Simulation summary

With DFT (PBEsol), we obtain for the (001) Cr1 F2 surface (P2_1/c) (d_slab = 11.8 Å) a magnetic moment per atom of 1.3 Bohr magnetons per atom.
Calculations on the (110) Heusler VMn2Al surface (d_slab = 4.1 Å) with r2SCAN meta-GGA (remark: doubtful) yield a magnetic moment per atom of 0.9 Bohr magnetons per atom.
With PBE+D3, we obtain for the (11-20) Al1 As1 Ga2 P2 surface (P3m1) (d_slab = 5.9 Å) a computed direct gap E_g,dir of 0.534 eV.
With DFT (PBEsol), we obtain for CsTl3Sn2Cl12 (P-4m2) an effective mass of electrons of 0.45 m_0.
With DFT (PBE), we obtain for Al1 As4 Ga1 In2 (Cm) a lattice constant a of 13.96 Å, a cell parameter along the b axis of 4.208 Å, a unit-cell parameter c of 7.312 Å, a theoretical density of 4.914 g/cm^3, a mean distance to the closest neighbouring atom of 2.533 Å and a conventional unit cell angle β of 99.89 deg.
Calculations on the (10-10) Au1 Cu1 Sn2 surface (P-3m1) (d_slab = 11.0 Å) with DFT (PBEsol) (remark: doubtful) yield a density of states N(E) averaged over approximately E_F ± 0.2 eV of 0.438 states/eV per atom.
Calculations on the (0001) hcp Ag surface (P6_3/mmc) (d_slab = 7.2 Å) with WC (remark: doubtful: it includes the strain energy of another functional's geometry) yield a γ_surf of 1.0 J m-2. Experimentally, Ag (Fm-3m) has a mean surface energy of 1.13 J/m² (solid-vapor).
Calculations on Te-site P (P(Te)) (site 2 of 4) in a sheet of Mo1 Te4 W1 (dopant: P, 12.5%) with DFT (PBEsol) (remark: doubtful) yield an electron work function of 4.7 eV.
Calculations on the (110) Au1 Ga1 Li1 surface (F-43m) (d_slab = 14.9 Å) with PBE+D3(BJ) (remark: doubtful: it includes the strain energy of another functional's geometry) yield a γ_surf of 1.0 J m-2.
Calculations on the (110) zinc-blende InSb surface (F-43m) (d_slab = 9.2 Å) with DFT (PBEsol) yield an E_vac − E_CBM of 3.9 eV. In experiments on it, the electron affinity is 4.59 eV (single crystal, (110) face, photoelectric threshold minus gap).
Calculations on Fe4 Li4 S4 Se1 Te3 (P3m1) with DFT-LDA yield an E_f of -0.5 eV per atom.
With PBE+D3(BJ), we obtain for the (11-20) surface of LiBSe2 (P3m1) (5.3 Å film) an E_vac − E_VBM of 5.0 eV.